First-principles data

monoclinic Li5ReO6 (C2/m), V(Li) defect, Wyckoff position 4h (0, 0.17, 0.5) by r2SCAN with HSE06 band edges -> N_unpaired (q = +1) 0.00, N_unpaired (q = 0) 1, N_unpaired (q = -1) 0.00